At the mBEEF level, the (010) surface of Ag2CuAl4 [Imm2] (9.6 Å film) (remark: doubtful: it includes the strain energy of another functional's geometry) shows a surface energy γ of 1.0 J/m^2.
At the r2SCAN+SOC level, the tetragonal V₇Pt(100) surface [I4/mmm] (4.2 Å thin film) (remark: doubtful: it includes the strain energy of another functional's geometry) shows a surface energy γ of 2.8 J/m^2.